Simulation summary

Formula  Space group  Method  Largest spin moment within a sphere [μB]
Cr₃Pd₁₂Au  P4/mmm  r2SCAN  3.44